Q: What does ωB97M-V//ωB97X-D3(BJ) give for gaseous GaMe2(OH2) (name: aquadimethylgallium)?
A: The Ga 4p contribution to the orbital from which the electron is removed in vertical ionisation is 42 %, the Ga 4s contribution to the orbital from which the electron is removed in vertical ionisation is 23 %, the C 2p contribution to the orbital from which the electron is removed in vertical ionisation is 16 %, the H 1s contribution to the orbital from which the electron is removed in vertical ionisation is 6 %, the vacated-MO fraction outside the free atoms' occupied AO shells (vertical ionization) is 8 % and the hole-orbital RMS radius (vertical ionisation) is 1.9 angstrom.

Task: estimate the ωB97M-V//ωB97X-D3(BJ) result for gaseous GaH2(AsH3) (name: (arsine)dihydridogallium).
Answer: Ga 4p contribution to the orbital from which the electron is removed in vertical ionisation 56 %, Ga 4s contribution to the orbital from which the electron is removed in vertical ionisation 16 %, H 1s contribution to the orbital from which the electron is removed in vertical ionisation 16 %, vacated-MO fraction outside the free atoms' occupied AO shells (vertical ionization) 8 % and hole-orbital RMS radius (vertical ionisation) 1.9 angstrom

Task: estimate the ωB97M-V//ωB97X-D3(BJ) result for gaseous Ga(PH3) (name: (phosphine)gallium).
Answer: Ga 4p contribution to the orbital from which the electron is removed in vertical ionisation 79 %, H 1s contribution to the orbital from which the electron is removed in vertical ionisation 7 %, P 3p contribution to the orbital from which the electron is removed in vertical ionisation 4 %, vacated-MO fraction outside the free atoms' occupied AO shells (vertical ionization) 10 % and hole-orbital RMS radius (vertical ionisation) 2.1 angstrom

Q: What does ωB97M-V//ωB97X-D3(BJ) give for gaseous GaH(OMe) (name: hydrido(methoxo)gallium)?
A: The Ga 4p contribution to the orbital from which the electron is removed in vertical ionisation is 34 %, the Ga 4s contribution to the orbital from which the electron is removed in vertical ionisation is 29 %, the H 1s contribution to the orbital from which the electron is removed in vertical ionisation is 16 %, the O 2p contribution to the orbital from which the electron is removed in vertical ionisation is 14 %, the vacated-MO fraction outside the free atoms' occupied AO shells (vertical ionization) is 7 % and the hole-orbital RMS radius (vertical ionisation) is 1.8 angstrom.

Q: What does ωB97M-V//ωB97X-D3(BJ) give for gaseous GaH(NH3) (name: amminehydridogallium)?
A: The Ga 4p contribution to the orbital from which the electron is removed in vertical ionisation is 38 %, the Ga 4s contribution to the orbital from which the electron is removed in vertical ionisation is 29 %, the H 1s contribution to the orbital from which the electron is removed in vertical ionisation is 28 %, the vacated-MO fraction outside the free atoms' occupied AO shells (vertical ionization) is 4 % and the hole-orbital RMS radius (vertical ionisation) is 1.8 angstrom.

Q: What does ωB97M-V//ωB97X-D3(BJ) give for gaseous GaH(OtBu) (name: (tert-butoxo)hydridogallium)?
A: The Ga 4p contribution to the orbital from which the electron is removed in vertical ionisation is 32 %, the Ga 4s contribution to the orbital from which the electron is removed in vertical ionisation is 28 %, the H 1s contribution to the orbital from which the electron is removed in vertical ionisation is 15 %, the O 2p contribution to the orbital from which the electron is removed in vertical ionisation is 14 %, the vacated-MO fraction outside the free atoms' occupied AO shells (vertical ionization) is 7 % and the hole-orbital RMS radius (vertical ionisation) is 1.9 angstrom.

Task: estimate the ωB97M-V//ωB97X-D3(BJ) result for gaseous Ga(NH3) (name: amminegallium).
Answer: Ga 4p contribution to the orbital from which the electron is removed in vertical ionisation 94 %, vacated-MO fraction outside the free atoms' occupied AO shells (vertical ionization) 6 % and hole-orbital RMS radius (vertical ionisation) 2.1 angstrom